Simulation summary

formula & symmetry & system & method & electron band mass [mₑ] \\
\hline
monoclinic ordered Sn0.5Ge0.25Si0.25O2 & C2/m, no. 12 & - & WC & 0.23 \\
2H-MoTe2 & - & at 1 GPa & DFT-LDA & 0.43 \\